A neutral O-site vacancy (site 8 of 8) in LiLa3Ti4O12 (space group Cm, no. 8) (40-atom cell, from the pure elements) was studied in r2SCAN+rVV10, where its formation energy E_f equals 6.8 eV.
Within r2SCAN, the Ti3Ir2In3 (10-10) surface (space group P-62m, no. 189) (12.6 Å film) is found to have a DOS within ~0.2 eV of EF of 0.521 states/eV per atom.
Within PBEsol, a neutral S-site vacancy in La3Sb2S (space group P-3m1, no. 164) (24-atom cell, from the pure elements) is found to have a formation energy E_f of 4.9 eV.
Within HSE06+D3(BJ), neutral antisite Se on the Te sublattice (site 1 of 4) in Hf3Zr2Se6Te4 (space group P3m1, no. 156) (45-atom cell) is found to have a DOS within ~0.4 eV of EF of 0.142 states/eV per atom.
Ti-site Pt in TiRh3 (space group Pm-3m, no. 221) (1 in 8) was studied in PBEsol, where its ΔE_sub equals 2.7 eV.
Within rVV10, a two-dimensional structure of HfZrV2S8 (space group C2/m, no. 12) (2 layers) is found to have a work function of 6.0 eV.
Neutral antisite Ti on the Na sublattice in disodium hexafluorotitanate (space group P-31m, no. 162) (27-atom cell) was studied in PBEsol, where its total spin moment per cell equals 3 μB and its max. atomic spin moment ms equals 0.941 μB.
the MgZnSSe (10-10) surface (space group P63mc, no. 186) (3.5 Å film) was studied in HLE16, where its EA equals 3.4 eV.